When gaseous WClBr4 (name: tetrabromochlorotungsten) is calculated with ωB97X-D3(BJ), the lowest Hirshfeld atomic spin density among the Br atoms is 0.04 and the highest bromine atomic spin population (Hirshfeld) is 0.07.
We ran ωB97X-D3(BJ) on gaseous SiMeBr3⁺ (doublet, cation of: tribromo(methyl)silane) and found that its lowest Hirshfeld atomic spin density among the Br atoms is 0.00 and its highest bromine atomic spin population (Hirshfeld) is 0.50.
When gaseous Ta(NEt)Br3⁻ (doublet, anion of: tribromo(ethylimido)tantalum) is calculated with ωB97X-D3(BJ), the lowest Hirshfeld atomic spin density among the Br atoms is 0.02 and the highest bromine atomic spin population (Hirshfeld) is 0.09.